formula	case	method	remark	result
the aqueous cleavage of the Si-O bond of Si(OH)3-OSi(OH)3 (a cluster model of SiO2) by HF with H3O⁺	3 further explicit waters, etchant at 1 mol/L, its parts already together, associative path	ωB97M-V/C-PCM//B3LYP-D4	this method missed its lab check	ΔG(INT3, adduct) vs. separated reactants at 25 °C 35.8 kJ/mol; G_rel of the product complex (25 °C, reference: infinitely separated reactants) 6.1 kJ/mol
aqueous cleavage of the Si-O bond of SiF-O at a corner of the cage Si4O6, whose other corners bear H (a cluster model of SiO2) by acid hydrolysis with H3O⁺	explicit solvation by 3 further H2O, 1 mol dm⁻³ etchant, by an associative mechanism	PBE0-D3(BJ)/SMD//B3LYP-D4	this method missed its lab check; probably too high, as the hydronium must stay beside the bond	ΔG(INT3, adduct) vs. separated reactants at 25 °C 57.3 kJ/mol; fourth transition-state free energy with respect to infinitely separated reactants (silicon–oxygen bond cleavage, 25 °C) 60.2 kJ/mol; G_rel of the product complex (25 °C, reference: infinitely separated reactants) -38.4 kJ/mol
aqueous-phase silicon–nitrogen bond hydrolysis assisted by H3PO4 in silicon nitride modeled as the Si(NHSiH3)F2-NHSiH3 cluster	explicit solvation by 3 further H2O, 1 mol dm⁻³ etchant, by an associative mechanism	LC-ωPBE-D3(BJ)/SMD//B3LYP-D4	this method missed its lab check	ΔG(INT3, adduct) vs. separated reactants at 25 °C 5.2 kJ/mol; ΔG(TS4) vs. separated reactants (Si-O formation, 25 °C) 26.9 kJ/mol; G(INT4, adduct) − G(separated reactants) at 25 °C -29.2 kJ/mol; ΔG of the fifth intermediate (adduct) vs. separated reactants at 25 °C -40.3 kJ/mol; Gibbs energy of the sixth transition state relative to the separated reactants (Si-O breaks and 3 H transfers, 25 °C) 29.4 kJ/mol; INT6 adduct free energy at 25 °C referenced to infinitely separated reactants 4.8 kJ/mol
the aqueous cleavage of the Si-N bond of Si(NH2)3-N(SiH3)2 (a cluster model of silicon nitride) by H3PO4	3 further explicit waters, etchant at 1 mol/L, associative path	ωB97M-V/SMD//B3LYP-D4	this method missed its lab check	ΔG(INT3, adduct) vs. separated reactants at 25 °C -22.6 kJ/mol; Gibbs energy of the fourth transition state relative to the separated reactants (Si-O forms and H transfer, 25 °C) -6.1 kJ/mol; G(INT4, adduct) − G(separated reactants) at 25 °C -99.9 kJ/mol; free energy of TS5 (2 H transfers) relative to isolated reactants at 25 °C -26.8 kJ/mol; ΔG of the fifth intermediate (adduct) vs. separated reactants at 25 °C -45.4 kJ/mol; Gibbs energy ΔG of transition state 6 (silicon–nitrogen bond cleavage) at 25 °C referenced to the reactants at infinite separation -35.6 kJ/mol
aqueous cleavage of the Si-O bond of SiF2-O in the ring SiF2O(SiH2O)3 (a cluster model of SiO2) by acid hydrolysis with H3O⁺	explicit solvation by 3 further H2O, 1 mol dm⁻³ etchant, by an associative mechanism	ωB97M-V/SMD//B3LYP-D4	this method missed its lab check; probably too high, as the hydronium must stay beside the bond	ΔG(INT3, adduct) vs. separated reactants at 25 °C 76.8 kJ/mol; G_rel of the product complex (25 °C, reference: infinitely separated reactants) 57.0 kJ/mol
aqueous-phase hydrolysis of the Si-N linkage by H3O⁺ in the Si(NH2)3-NHBH2 cluster representing SiBN	explicit solvation by 3 further H2O, 1 mol dm⁻³ etchant, by an associative mechanism	ωB97M-V/SMD//B3LYP-D4	this method missed its lab check	ΔG(INT3, adduct) vs. separated reactants at 25 °C -103.0 kJ/mol; Gibbs energy of the fourth transition state relative to the separated reactants (Si-N breaks and 3 H transfers, 25 °C) 18.7 kJ/mol; G_rel of the product complex (25 °C, reference: infinitely separated reactants) -123.2 kJ/mol
aqueous-phase silicon–nitrogen bond hydrolysis assisted by H3PO4 in silicon nitride modeled as the Si(NH2)F2-NH2 cluster	explicit solvation by 3 further H2O, 1 mol dm⁻³ etchant, by an associative mechanism	LC-ωPBE-D3(BJ)/SMD//B3LYP-D4	this method missed its lab check	ΔG(INT3, adduct) vs. separated reactants at 25 °C -87.1 kJ/mol; G(INT4, adduct) − G(separated reactants) at 25 °C -99.3 kJ/mol; G(TS5, Si–O cleavage) − G(separated reactants) at 25 °C -36.8 kJ/mol; ΔG of the fifth intermediate (adduct) vs. separated reactants at 25 °C -57.2 kJ/mol; Gibbs energy of the sixth transition state relative to the separated reactants (Si-O forms and H transfer, 25 °C) -35.7 kJ/mol; INT6 adduct free energy at 25 °C referenced to infinitely separated reactants -90.6 kJ/mol
cleavage of the Si-N bond in Si(NH2)2F-NHSiH3 (a Si3N4 model cluster) by aqueous F⁻	explicit solvation by 2 further H2O, 1 mol dm⁻³ etchant, by an associative mechanism	ωB97M-V/C-PCM//B3LYP-D4	this method missed its lab check	ΔG(INT3, adduct) vs. separated reactants at 25 °C 16.7 kJ/mol; G(INT4, adduct) − G(separated reactants) at 25 °C 59.6 kJ/mol; Gibbs energy of the fifth transition state relative to the separated reactants (Si-N breaks and H transfer, 25 °C) 58.9 kJ/mol; G_rel of the product complex (25 °C, reference: infinitely separated reactants) -28.4 kJ/mol
aqueous-phase silicon–nitrogen bond hydrolysis assisted by HF in silicon nitride modeled as the SiF3-N(SiH3)2 cluster	explicit solvation by 3 further H2O, 1 mol dm⁻³ etchant, by an associative mechanism	PBE0-D3(BJ)/SMD//B3LYP-D4	this method missed its lab check; a structure keeps a stray imaginary mode	ΔG(INT3, adduct) vs. separated reactants at 25 °C -17.0 kJ/mol
HF2⁻ attack on a Ge(SiH3)F2-SiH3 cluster representing SiGe with Ge–Si bond rupture in aqueous medium	explicit solvation by 3 further H2O, 1 mol dm⁻³ etchant, by an associative mechanism	LC-ωPBE-D3(BJ)/SMD//B3LYP-D4	this method missed its lab check	ΔG(INT3, adduct) vs. separated reactants at 25 °C 81.7 kJ/mol; fourth transition-state free energy with respect to infinitely separated reactants (germanium–silicon bond cleavage, 25 °C) 161.8 kJ/mol; Gibbs energy of the fourth intermediate relative to the separated reactants (with the bond broken and a new group on the center, 25 °C) 148.7 kJ/mol; G_rel of the product complex (25 °C, reference: infinitely separated reactants) -21.2 kJ/mol
scission of the Si-N bond of Si(NH2)F2-NH2 (a Si3N4 model cluster) by HF2⁻ in aqueous solution	explicit solvation by 3 further H2O, 1 mol dm⁻³ etchant, by an associative mechanism	PBE0-D3(BJ)/SMD//B3LYP-D4	this method missed its lab check	ΔG(INT3, adduct) vs. separated reactants at 25 °C -45.9 kJ/mol; fourth transition-state free energy with respect to infinitely separated reactants (silicon–nitrogen bond cleavage, 25 °C) -14.1 kJ/mol; G_rel of the product complex (25 °C, reference: infinitely separated reactants) -91.5 kJ/mol
aqueous cleavage of the Si-N bond of Si(NH2)3-NHSiH3 (a cluster model of silicon nitride) by acetic acid	explicit solvation by 3 further H2O, 1 mol dm⁻³ etchant, by an associative mechanism	ωB97M-V/SMD//B3LYP-D4	this method missed its lab check	ΔG(INT3, adduct) vs. separated reactants at 25 °C -15.4 kJ/mol; G(INT4, adduct) − G(separated reactants) at 25 °C 30.4 kJ/mol; ΔG of the fifth intermediate (adduct) vs. separated reactants at 25 °C 14.4 kJ/mol; Gibbs energy ΔG of transition state 6 (silicon–nitrogen bond cleavage) at 25 °C referenced to the reactants at infinite separation 24.1 kJ/mol; G_rel of the product complex (25 °C, reference: infinitely separated reactants) -44.8 kJ/mol
the aqueous cleavage of the Si-O bond of SiF3-OSi(CH3)3 (a cluster model of a silylated oxide or low-k film) by acid hydrolysis with H3O⁺	3 further explicit waters, etchant at 1 mol/L, associative path	ωB97M-V/C-PCM//B3LYP-D4	this method missed its lab check; a structure keeps a stray imaginary mode	ΔG(INT3, adduct) vs. separated reactants at 25 °C 66.0 kJ/mol
scission of the Si-N bond of Si(OH)3-NHSiF3 (a Si3N4 model cluster) by HF2⁻ in aqueous solution	explicit solvation by 3 further H2O, 1 mol dm⁻³ etchant, by an associative mechanism	ωB97M-V/C-PCM//B3LYP-D4	this method missed its lab check	ΔG(INT3, adduct) vs. separated reactants at 25 °C 18.7 kJ/mol; fourth transition-state free energy with respect to infinitely separated reactants (silicon–nitrogen bond cleavage, 25 °C) 21.8 kJ/mol; G_rel of the product complex (25 °C, reference: infinitely separated reactants) -23.7 kJ/mol
H3O⁺-assisted cleavage of the Si–N bond of SiF3-NHSi(OH)3 (a Si3N4 model cluster) by HF in water	1 M pre-complexed etchant, +3 explicit H2O, associative route	ωB97M-V/SMD//B3LYP-D4	this method missed its lab check	ΔG(INT3, adduct) vs. separated reactants at 25 °C -32.5 kJ/mol; TS4 free energy referenced to the infinitely separated reactants (Si–N bond rupture and H transfer, 25 °C) 6.1 kJ/mol; G_rel of the product complex (25 °C, reference: infinitely separated reactants) -50.4 kJ/mol
hydrolytic Si–N scission by the acid H3O⁺(aq) in a Si(NH2)2(OH)-NHSiH3 cluster representing silicon nitride	explicit solvation by 3 further H2O, 1 mol dm⁻³ etchant, by an associative mechanism	PBE0-D3(BJ)/SMD//B3LYP-D4	this method missed its lab check	ΔG(INT3, adduct) vs. separated reactants at 25 °C -23.7 kJ/mol; ΔG‡ of TS4 measured from the separated reactants at 25 °C (step with 2 H transfers) -13.5 kJ/mol; G(INT4, adduct) − G(separated reactants) at 25 °C -69.6 kJ/mol; G(TS5, Si–N cleavage) − G(separated reactants) at 25 °C -45.2 kJ/mol; G_rel of the product complex (25 °C, reference: infinitely separated reactants) -102.0 kJ/mol
the aqueous cleavage of the Si-N bond of Si(NHSiH3)2F-NHSiH3 (a cluster model of silicon nitride) by HF with HCl	3 further explicit waters, etchant at 1 mol/L, its parts already together, associative path	ωB97M-V/C-PCM//B3LYP-D4	this method missed its lab check	ΔG(INT3, adduct) vs. separated reactants at 25 °C -54.7 kJ/mol; G(INT4, adduct) − G(separated reactants) at 25 °C -32.8 kJ/mol; free energy of TS5 (2 H transfers) relative to isolated reactants at 25 °C -16.7 kJ/mol; ΔG of the fifth intermediate (adduct) vs. separated reactants at 25 °C -83.9 kJ/mol; Gibbs energy ΔG of transition state 6 (silicon–nitrogen bond cleavage) at 25 °C referenced to the reactants at infinite separation -41.2 kJ/mol; G_rel of the product complex (25 °C, reference: infinitely separated reactants) -82.3 kJ/mol
aqueous cleavage of the Si-O bond of SiF3-OAs(OH)2 (a cluster model of arsenic-doped oxide) by water (helped by H3PO4)	explicit solvation by 3 further H2O, 1 mol dm⁻³ etchant, by an associative mechanism	r2SCAN-D4/SMD//B3LYP-D4	this method missed its lab check	ΔG(INT3, adduct) vs. separated reactants at 25 °C 19.5 kJ/mol; G_rel of the product complex (25 °C, reference: infinitely separated reactants) 23.1 kJ/mol
Si nitride Si-N scission by HF (Si(NH2)F2-NHSiH3 cluster, aqueous phase)	explicit solvation by 3 further H2O, 1 mol dm⁻³ etchant, by an associative mechanism	r2SCAN-D4/SMD//B3LYP-D4	this method missed its lab check	ΔG(INT3, adduct) vs. separated reactants at 25 °C -84.0 kJ/mol; fourth transition-state free energy with respect to infinitely separated reactants (silicon–nitrogen bond cleavage, 25 °C) -54.9 kJ/mol; G_rel of the product complex (25 °C, reference: infinitely separated reactants) -80.2 kJ/mol
the aqueous cleavage of the Si-N bond of SiF3-N(SiH3)2 (a cluster model of silicon nitride) by two HF	3 further explicit waters, etchant at 1 mol/L, its parts already together, associative path	PBE0-D3(BJ)/SMD//B3LYP-D4	this method missed its lab check	ΔG(INT3, adduct) vs. separated reactants at 25 °C -10.3 kJ/mol; Gibbs energy of the fourth transition state relative to the separated reactants (Si-N breaks and 2 H transfers, 25 °C) 10.0 kJ/mol; G_rel of the product complex (25 °C, reference: infinitely separated reactants) -42.8 kJ/mol
the aqueous cleavage of the Si-N bond of Si(SiH3)(NH2)2-NHSiH3 (a cluster model of silicon-rich nitride) by HF2⁻	3 further explicit waters, etchant at 1 mol/L, associative path	r2SCAN-D4/SMD//B3LYP-D4	this method missed its lab check	ΔG(INT3, adduct) vs. separated reactants at 25 °C 13.2 kJ/mol; ΔG_TS4 relative to the sum of the isolated reactants (H transfer, T = 25 °C) 19.1 kJ/mol; G(INT4, adduct) − G(separated reactants) at 25 °C 22.4 kJ/mol; G(TS5, Si–N cleavage) − G(separated reactants) at 25 °C 30.9 kJ/mol; G_rel of the product complex (25 °C, reference: infinitely separated reactants) -49.2 kJ/mol
H2F3⁻ attack on a Si(OH)F2-OSiH3 cluster representing SiO2 with Si–O bond rupture in aqueous medium	explicit solvation by 3 further H2O, 1 mol dm⁻³ etchant, by an associative mechanism	r2SCAN-D4/SMD//B3LYP-D4	this method missed its lab check	ΔG(INT3, adduct) vs. separated reactants at 25 °C -32.5 kJ/mol; G(INT4, adduct) − G(separated reactants) at 25 °C -31.9 kJ/mol; Gibbs energy of the fifth transition state relative to the separated reactants (Si-O breaks and H transfer, 25 °C) -4.9 kJ/mol; G_rel of the product complex (25 °C, reference: infinitely separated reactants) -51.4 kJ/mol
the aqueous cleavage of the Si-O bond of SiF3-OB(OH)3⁻ (a cluster model of borosilicate glass) by H3PO4	3 further explicit waters, etchant at 1 mol/L, associative path	PBE0-D3(BJ)/SMD//B3LYP-D4	this method missed its lab check	ΔG(INT3, adduct) vs. separated reactants at 25 °C -6.2 kJ/mol; G(INT4, adduct) − G(separated reactants) at 25 °C 14.7 kJ/mol; G(TS5, Si–O cleavage) − G(separated reactants) at 25 °C 18.0 kJ/mol; G_rel of the product complex (25 °C, reference: infinitely separated reactants) -7.5 kJ/mol
Si nitride Si-N scission by H3PO4 (Si(NH2)3-NHSiH3 cluster, aqueous phase)	explicit solvation by 3 further H2O, 1 mol dm⁻³ etchant, by an associative mechanism	PBE0-D3(BJ)/SMD//B3LYP-D4	this method missed its lab check	ΔG(INT3, adduct) vs. separated reactants at 25 °C -35.9 kJ/mol; ΔG‡ of TS4 measured from the separated reactants at 25 °C (step with 2 H transfers) -29.3 kJ/mol; G(INT4, adduct) − G(separated reactants) at 25 °C -53.3 kJ/mol; G(TS5, Si–N cleavage) − G(separated reactants) at 25 °C -31.0 kJ/mol; G_rel of the product complex (25 °C, reference: infinitely separated reactants) -95.5 kJ/mol